Relaxed structures from a DFT study of these cases:
- the reaction O-H* + HfI4 → O-HfI3* + HI at a full inhibitor layer of (dimethylamino)trimethylsilane (bound by SiMe3(NMe2) + H* → SiC3H9* + C2H7N; 2.5 per nm²), less one molecule per cell, on amorphous HfO2 with 6.7 OH per nm²
- the reaction HfI4 → HfI4* (between the inhibitors) at a full inhibitor layer of (dimethylamino)trimethylsilane (bound by SiMe3(NMe2) + H* → SiC3H9* + C2H7N; 2.5 per nm²), less one molecule per cell, on amorphous HfO2 with 6.7 OH per nm²
- HfI4 adsorbed on a full inhibitor layer of (dimethylamino)trimethylsilane (bound by SiMe3(NMe2) + H* → SiC3H9* + C2H7N; 2.5 per nm²), less one molecule per cell, on amorphous HfO2 with 6.7 OH per nm²
- the reaction O-[C3H9Si]* + HfI4 → O-HfI3* + [C3H9Si]I at a full inhibitor layer of (dimethylamino)trimethylsilane (bound by SiMe3(NMe2) + H* → SiC3H9* + C2H7N; 2.5 per nm²), less one molecule per cell, on amorphous HfO2 with 6.7 OH per nm²
- HfI4 adsorbed on a full inhibitor layer of (dimethylamino)trimethylsilane (bound by SiMe3(NMe2) + H* → SiC3H9* + C2H7N; 2.5 per nm²) on amorphous HfO2 with 6.7 OH per nm²
- the reaction O-[C3H9Si]* + HfI4 → O-HfI3* + [C3H9Si]I at a full inhibitor layer of (dimethylamino)trimethylsilane (bound by SiMe3(NMe2) + H* → SiC3H9* + C2H7N; 2.5 per nm²) on amorphous HfO2 with 6.7 OH per nm²
- the reaction O-H* + HfI4 → O-HfI3* + HI at a full inhibitor layer of (dimethylamino)trimethylsilane (bound by SiMe3(NMe2) + H* → SiC3H9* + C2H7N; 2.5 per nm²) on amorphous HfO2 with 6.7 OH per nm²

They can include metastable forms and reference structures, such as a clean host or a free molecule. Learned potentials proposed many of the starting structures, and made any amorphous part.

A slab (C9H38Hf29I4O63Si3), relaxed in r2SCAN+rVV10 with the first 49 atoms held:
146
Lattice="11.0452 0 0 -0.3012 10.8186 0 0 0 30" pbc="T T F"
H 3.936 6.808 6
O 4.147 7.473 6.655
H 0.503 1.544 7.021
H 2.618 3.776 7.005
O 1.034 0.885 7.479
O 1.971 3.436 7.627
H 6.892 8.544 7.691
O 1.544 9.102 7.87
O 9.528 8.735 8.066
Hf 3.057 7.979 8.209
H 4.377 10.627 8.22
O 2.018 6.307 8.3
O 4.565 9.685 8.312
O 6.901 8.257 8.61
Hf -0.088 9.996 8.559
O 10.165 4.413 8.75
Hf 2.333 1.742 8.914
O 4.261 1.958 8.916
Hf 1.026 4.792 8.981
H 6.879 6.044 8.958
O 9.872 0.572 9.287
O 6.962 5.309 9.578
O 7.571 2.533 9.751
Hf 8.725 8.243 9.782
O 1.72 0.124 9.932
Hf 5.617 9.168 10.042
O 1.548 3.061 10.13
Hf 8.717 4.309 10.109
O 3.958 7.954 10.117
Hf 5.618 2.347 10.356
O 9.403 6.454 10.389
O 10.53 9.066 10.431
O 5.564 0.263 10.567
Hf 8.797 1.012 10.78
O 7.66 9.826 10.836
O 0.983 5.385 10.872
O 5.046 4.194 10.951
O 6.887 7.56 10.973
O 9.74 2.813 11.216
Hf 6.206 5.764 11.69
O 1.466 8.172 11.661
Hf 0.733 10.249 11.7
Hf -0.152 6.857 11.828
Hf 0.517 3.438 11.92
O 7.726 4.499 11.956
O 4.279 2.079 12.061
O 6.846 1.814 12.203
Hf 3.387 7.977 12.179
O 5.192 9.052 12.168
O 9.962 0.183 12.265
O 4.172 6.122 12.344
O 0.994 1.493 12.352
Hf 5.177 0.306 12.643
O 10.287 5.045 12.598
O 2.784 10.196 12.568
Hf 4.035 3.956 12.811
O 9.402 8.102 12.8
Hf 7.377 8.693 12.754
O 2.066 4.007 13.155
O 6.741 6.89 13.47
O 6.71 10.463 13.497
Hf 7.488 3.147 13.582
O 5.808 4.314 13.588
O 0.437 9.914 13.733
O 0.386 6.88 13.92
Hf 10.776 1.068 13.996
O -0.066 3.161 14.21
O 2.999 8.107 14.242
O 8.848 1.739 14.317
O 4.498 0.016 14.555
Hf 10.239 5.158 14.584
Hf 10.134 8.61 14.748
O 3.858 2.796 14.834
O 8.297 4.696 14.833
Hf 2.249 10.085 14.753
O 6.478 1.886 14.93
H 5.759 4.876 14.923
O 7.931 8.76 14.865
O 1.545 1.238 15.078
Hf 1.865 3.344 15.112
O 3.218 5.23 15.132
Hf 7.884 0.153 15.174
Hf 7.45 6.664 15.378
Hf 1.907 6.82 15.372
O 9.606 10.531 15.401
O 9.487 6.844 15.627
O 0.763 5.042 15.821
O 5.858 5.314 15.849
Hf 4.838 1.458 15.926
O 0.989 8.641 15.862
O 3.365 0.013 16.679
O 6.623 0.233 16.844
Hf 4.191 4.87 16.902
O 6.788 7.466 17.054
O 2.557 3.457 17.167
O 2.944 6.607 17.204
H 0.147 1.446 17.345
H 2.728 0.162 17.384
O 5.125 2.967 17.429
H 10.448 3.061 17.37
H 6.152 6.998 17.61
H 6.027 3.058 17.755
C 0.007 2.351 17.945
H 3.027 7.133 18.004
H 8.293 8.836 17.953
H 9.033 10.439 18.225
H 7.65 4.104 18.275
Si 6.581 10.585 18.43
Si 1.628 3.096 18.505
H 4.969 8.697 18.456
C 8.24 9.752 18.542
O 5.007 5.643 18.571
H 8.237 5.699 18.703
H 10.469 2.071 18.829
H 0.776 5.379 18.855
H 4.207 10.229 18.898
C 5.106 9.621 19.02
C 7.716 4.821 19.099
I 0.777 8.759 19.058
H 7.829 1.949 19.166
H 2.259 0.829 19.361
H 3.642 1.925 19.351
C 7.026 1.288 19.503
C 1.315 4.655 19.469
C 2.571 1.859 19.55
H 6.102 1.864 19.559
H 8.448 9.496 19.586
H 2.246 5.121 19.807
Si 6.062 5.38 19.803
H 8.352 4.376 19.87
H 6.881 7.7 20.134
H 5.201 9.377 20.079
H 0.712 4.442 20.356
H 7.273 0.983 20.525
H 4.908 3.274 20.528
H 2.418 2.043 20.617
C 6.411 6.942 20.762
C 5.307 4.167 21.008
H 5.502 7.364 21.196
H 4.48 4.652 21.536
H 7.098 6.716 21.583
Hf 0.531 9.229 21.657
H 6.034 3.846 21.759
I 10.432 0.636 21.979
I 10.333 7.141 22.75
I 2.964 9.543 22.696

A slab (C9H38Hf28O63Si3), relaxed in r2SCAN+rVV10 with the first 49 atoms held:
141
Lattice="11.0452 0 0 -0.3012 10.8186 0 0 0 30" pbc="T T F"
H 3.936 6.808 6
O 4.147 7.473 6.655
H 0.503 1.544 7.021
H 2.618 3.776 7.005
O 1.034 0.885 7.479
O 1.971 3.436 7.627
H 6.892 8.544 7.691
O 1.544 9.102 7.87
O 9.528 8.735 8.066
Hf 3.057 7.979 8.209
H 4.377 10.627 8.22
O 2.018 6.307 8.3
O 4.565 9.685 8.312
O 6.901 8.257 8.61
Hf -0.088 9.996 8.559
O 10.165 4.413 8.75
Hf 2.333 1.742 8.914
O 4.261 1.958 8.916
Hf 1.026 4.792 8.981
H 6.879 6.044 8.958
O 9.872 0.572 9.287
O 6.962 5.309 9.578
O 7.571 2.533 9.751
Hf 8.725 8.243 9.782
O 1.72 0.124 9.932
Hf 5.617 9.168 10.042
O 1.548 3.061 10.13
Hf 8.717 4.309 10.109
O 3.958 7.954 10.117
Hf 5.618 2.347 10.356
O 9.403 6.454 10.389
O 10.53 9.066 10.431
O 5.564 0.263 10.567
Hf 8.797 1.012 10.78
O 7.66 9.826 10.836
O 0.983 5.385 10.872
O 5.046 4.194 10.951
O 6.887 7.56 10.973
O 9.74 2.813 11.216
Hf 6.206 5.764 11.69
O 1.466 8.172 11.661
Hf 0.733 10.249 11.7
Hf -0.152 6.857 11.828
Hf 0.517 3.438 11.92
O 7.726 4.499 11.956
O 4.279 2.079 12.061
O 6.846 1.814 12.203
Hf 3.387 7.977 12.179
O 5.192 9.052 12.168
O 9.965 0.184 12.263
O 0.999 1.494 12.35
O 4.183 6.126 12.352
Hf 5.173 0.305 12.642
O 10.285 5.046 12.599
O 2.785 10.194 12.57
Hf 7.383 8.703 12.746
Hf 4.042 3.954 12.82
O 9.401 8.107 12.795
O 2.069 4.026 13.151
O 6.751 6.888 13.474
O 6.715 10.472 13.47
Hf 7.482 3.152 13.582
O 5.806 4.311 13.619
O 0.44 9.91 13.731
O 0.368 6.886 13.929
Hf 10.789 1.072 13.995
O -0.056 3.165 14.207
O 2.99 8.097 14.238
O 8.86 1.754 14.303
Hf 10.222 5.162 14.585
O 4.212 10.801 14.559
O 3.846 2.764 14.794
O 8.289 4.682 14.835
Hf 10.135 8.607 14.752
Hf 2.249 10.071 14.757
O 6.483 1.868 14.938
O 7.921 8.779 14.855
Hf 7.899 0.166 15.141
O 1.555 1.234 15.077
Hf 1.867 3.354 15.106
H 5.784 4.802 15.056
O 3.212 5.214 15.173
Hf 7.398 6.669 15.368
Hf 1.905 6.814 15.38
O 9.613 10.535 15.39
O 9.436 6.846 15.622
O 0.746 5.045 15.824
Hf 4.819 1.461 15.904
O 0.981 8.638 15.868
O 5.887 5.264 15.957
O 3.082 10.81 16.688
O 6.717 0.174 16.858
O 6.529 7.572 16.92
H 6.445 8.529 16.884
Hf 4.165 4.877 16.986
H 10.492 2.812 17.23
O 2.551 3.449 17.161
O 2.946 6.658 17.202
H 2.732 0.156 17.376
H 0.304 1.27 17.368
O 5.122 2.937 17.391
H 6.02 3.071 17.713
C 0.066 2.198 17.895
H 2.941 7.168 18.014
H 9.26 10.374 18.041
H 8.344 8.861 18.121
Si 7.147 0.001 18.461
Si 1.584 3.118 18.481
H 7.981 2.354 18.572
H 0.52 5.336 18.594
C 8.443 9.86 18.555
H 10.493 1.945 18.761
H 5.252 8.988 18.819
O 4.608 5.31 18.851
C 7.418 1.688 19.234
H 2.676 1.028 19.322
C 1.072 4.708 19.298
C 5.452 9.939 19.316
H 4.538 10.538 19.285
H 6.878 7.213 19.397
H 6.476 2.17 19.503
H 1.941 5.268 19.645
H 8.738 9.734 19.601
C 2.562 2.059 19.666
H 3.563 2.475 19.803
H 7.489 5.713 20.087
H 8.001 1.59 20.154
H 0.43 4.512 20.161
C 6.776 6.529 20.242
H 3.691 7.972 20.169
Si 5.038 5.859 20.328
H 5.685 9.729 20.363
H 2.077 2.017 20.645
C 3.827 7.173 20.901
H 2.847 6.739 21.116
H 7.064 7.05 21.158
H 5.611 3.628 21.274
C 4.963 4.458 21.565
H 3.947 4.069 21.668
H 4.179 7.646 21.822
H 5.287 4.797 22.553

A slab (C9H38Hf29I4O63Si3), relaxed in r2SCAN+rVV10 with the first 49 atoms held:
146
Lattice="11.0452 0 0 -0.3012 10.8186 0 0 0 30" pbc="T T F"
H 3.936 6.808 6
O 4.147 7.473 6.655
H 0.503 1.544 7.021
H 2.618 3.776 7.005
O 1.034 0.885 7.479
O 1.971 3.436 7.627
H 6.892 8.544 7.691
O 1.544 9.102 7.87
O 9.528 8.735 8.066
Hf 3.057 7.979 8.209
H 4.377 10.627 8.22
O 2.018 6.307 8.3
O 4.565 9.685 8.312
O 6.901 8.257 8.61
Hf -0.088 9.996 8.559
O 10.165 4.413 8.75
Hf 2.333 1.742 8.914
O 4.261 1.958 8.916
Hf 1.026 4.792 8.981
H 6.879 6.044 8.958
O 9.872 0.572 9.287
O 6.962 5.309 9.578
O 7.571 2.533 9.751
Hf 8.725 8.243 9.782
O 1.72 0.124 9.932
Hf 5.617 9.168 10.042
O 1.548 3.061 10.13
Hf 8.717 4.309 10.109
O 3.958 7.954 10.117
Hf 5.618 2.347 10.356
O 9.403 6.454 10.389
O 10.53 9.066 10.431
O 5.564 0.263 10.567
Hf 8.797 1.012 10.78
O 7.66 9.826 10.836
O 0.983 5.385 10.872
O 5.046 4.194 10.951
O 6.887 7.56 10.973
O 9.74 2.813 11.216
Hf 6.206 5.764 11.69
O 1.466 8.172 11.661
Hf 0.733 10.249 11.7
Hf -0.152 6.857 11.828
Hf 0.517 3.438 11.92
O 7.726 4.499 11.956
O 4.279 2.079 12.061
O 6.846 1.814 12.203
Hf 3.387 7.977 12.179
O 5.192 9.052 12.168
O 9.982 0.175 12.251
O 1.006 1.498 12.346
O 4.184 6.128 12.352
Hf 5.175 0.305 12.637
O 10.29 5.049 12.609
O 2.791 10.193 12.573
Hf 7.386 8.697 12.745
Hf 4.042 3.95 12.813
O 9.407 8.112 12.786
O 2.071 4.023 13.152
O 6.765 6.887 13.487
O 6.713 10.469 13.457
Hf 7.488 3.163 13.583
O 5.803 4.323 13.61
O 0.451 9.911 13.735
O 0.365 6.895 13.938
Hf 10.793 1.073 13.984
O -0.055 3.163 14.213
O 2.985 8.097 14.247
O 8.864 1.751 14.252
O 4.518 0.012 14.556
Hf 10.209 5.165 14.597
Hf 10.132 8.613 14.745
O 3.86 2.781 14.796
O 8.285 4.677 14.838
O 7.942 8.796 14.841
Hf 2.261 10.082 14.758
O 6.5 1.886 14.955
H 5.789 4.835 15.006
Hf 7.9 0.174 15.116
O 1.557 1.24 15.073
Hf 1.866 3.351 15.105
O 3.209 5.218 15.176
Hf 7.377 6.721 15.407
Hf 1.885 6.829 15.392
O 9.62 10.55 15.387
O 9.429 6.862 15.618
O 0.752 5.039 15.817
Hf 4.827 1.476 15.915
O 5.872 5.286 15.924
O 0.987 8.644 15.888
O 3.396 0.018 16.684
O 6.699 0.104 16.82
O 6.338 7.698 16.792
Hf 4.163 4.877 16.932
H 6.305 8.658 16.853
H 9.353 1.782 17.159
O 2.595 3.376 17.161
O 2.891 6.585 17.24
H 0.472 1.15 17.287
H 7.958 2.829 17.274
H 2.731 0.197 17.356
O 5.173 2.994 17.391
H 6.094 3.168 17.62
C 8.506 2.045 17.803
H 9.242 9.946 17.93
H 2.989 7.137 18.019
Si 7.509 0.506 18.23
H 10.886 4.368 18.213
C 0.828 1.325 18.305
H 1.403 0.443 18.602
Si 1.785 2.918 18.56
C 8.418 9.973 18.649
H 8.932 2.502 18.701
H 1.938 8.81 18.71
H 7.946 8.989 18.672
O 4.761 5.508 18.787
I 8.28 5.685 18.933
H 11.001 1.336 18.964
C 0.607 4.285 18.985
H 1.119 5.248 19.037
H 3.617 8.623 19.31
H 5.784 1.783 19.465
C 2.622 9.011 19.543
H 5.508 0.037 19.564
C 6.274 0.816 19.576
H 2.738 10.097 19.619
H 8.847 10.151 19.639
H 3.589 1.685 19.718
C 3.01 2.589 19.916
H 0.114 4.11 19.944
H 3.719 3.403 20.058
Hf 5.886 5.884 20.218
H -0.178 7.408 20.33
H 6.748 0.797 20.56
H 10.674 9.101 20.78
H 2.479 2.446 20.863
C 0.095 8.157 21.076
Si 1.933 8.402 21.173
I 6.175 8.385 21.299
I 2.887 6.115 21.667
I 6.158 3.885 22.049
H 10.716 7.855 22.036
H 1.966 10.466 22.489
C 2.442 9.486 22.592
H 3.524 9.629 22.615
H 2.132 9.055 23.547

A slab (C6H29Hf29I3O63Si2), relaxed in r2SCAN+rVV10 with the first 49 atoms held:
132
Lattice="11.0452 0 0 -0.3012 10.8186 0 0 0 30" pbc="T T F"
H 3.936 6.808 6
O 4.147 7.473 6.655
H 0.503 1.544 7.021
H 2.618 3.776 7.005
O 1.034 0.885 7.479
O 1.971 3.436 7.627
H 6.892 8.544 7.691
O 1.544 9.102 7.87
O 9.528 8.735 8.066
Hf 3.057 7.979 8.209
H 4.377 10.627 8.22
O 2.018 6.307 8.3
O 4.565 9.685 8.312
O 6.901 8.257 8.61
Hf -0.088 9.996 8.559
O 10.165 4.413 8.75
Hf 2.333 1.742 8.914
O 4.261 1.958 8.916
Hf 1.026 4.792 8.981
H 6.879 6.044 8.958
O 9.872 0.572 9.287
O 6.962 5.309 9.578
O 7.571 2.533 9.751
Hf 8.725 8.243 9.782
O 1.72 0.124 9.932
Hf 5.617 9.168 10.042
O 1.548 3.061 10.13
Hf 8.717 4.309 10.109
O 3.958 7.954 10.117
Hf 5.618 2.347 10.356
O 9.403 6.454 10.389
O 10.53 9.066 10.431
O 5.564 0.263 10.567
Hf 8.797 1.012 10.78
O 7.66 9.826 10.836
O 0.983 5.385 10.872
O 5.046 4.194 10.951
O 6.887 7.56 10.973
O 9.74 2.813 11.216
Hf 6.206 5.764 11.69
O 1.466 8.172 11.661
Hf 0.733 10.249 11.7
Hf -0.152 6.857 11.828
Hf 0.517 3.438 11.92
O 7.726 4.499 11.956
O 4.279 2.079 12.061
O 6.846 1.814 12.203
Hf 3.387 7.977 12.179
O 5.192 9.052 12.168
O 9.983 0.177 12.244
O 1.007 1.495 12.346
O 4.188 6.131 12.352
Hf 5.177 0.305 12.639
O 10.281 5.045 12.594
O 2.799 10.193 12.574
Hf 4.031 3.951 12.813
O 9.405 8.128 12.798
Hf 7.383 8.689 12.757
O 2.063 4.001 13.151
O 6.809 6.864 13.498
O 6.72 10.462 13.479
Hf 7.471 3.165 13.583
O 5.792 4.33 13.614
O 0.46 9.922 13.726
O 0.385 6.874 13.908
Hf 10.786 1.077 13.975
O -0.066 3.163 14.198
O 8.856 1.764 14.253
O 3.005 8.104 14.251
O 4.526 0.044 14.553
Hf 10.223 5.156 14.578
Hf 10.156 8.628 14.737
O 3.851 2.777 14.795
O 8.267 4.734 14.804
Hf 2.27 10.086 14.756
H 5.708 5.029 14.915
O 7.893 8.758 14.9
O 6.506 1.879 14.977
Hf 7.892 0.195 15.141
O 1.533 1.242 15.083
Hf 1.854 3.337 15.116
O 3.191 5.21 15.12
O 9.602 10.53 15.347
Hf 7.459 6.7 15.419
Hf 1.883 6.821 15.375
O 9.488 6.87 15.574
O 0.751 5.023 15.81
O 5.779 5.5 15.828
Hf 4.818 1.5 15.936
O 0.983 8.648 15.851
O 3.415 0.014 16.648
O 6.766 0.1 16.905
Hf 4.139 4.881 16.888
H 6.37 8.748 16.947
H 8.539 2.524 16.974
H 9.788 1.27 17.126
O 6.54 7.801 17.093
O 2.635 3.364 17.167
O 2.831 6.559 17.218
O 5.27 3.08 17.302
H 6.183 3.309 17.527
H 2.595 10.799 17.456
H 0.923 0.943 17.629
C 8.954 1.756 17.635
H 2.938 7.164 17.969
H 8.686 9.205 18.14
Si 7.672 0.529 18.258
H 0.022 4.389 18.27
I 8.313 5.364 18.3
H 9.371 2.29 18.494
C 1.234 1.256 18.628
O 4.887 5.649 18.595
Si 1.991 2.97 18.685
C 8.268 9.849 18.918
H 1.93 0.513 19.033
Hf 6.088 7.007 18.986
C 0.732 4.265 19.087
H 1.208 5.237 19.244
H 0.355 1.223 19.276
I 4.114 8.982 19.413
H 6.483 2.366 19.488
H 9.102 10.174 19.548
C 6.708 1.31 19.638
H 7.63 9.25 19.58
H 5.78 0.777 19.841
H 4.074 2.178 19.771
C 3.34 2.962 19.959
H 3.874 3.911 20.039
H 0.174 4.019 19.994
H 7.322 1.236 20.542
H 2.882 2.758 20.932
I 6.805 6.944 21.646
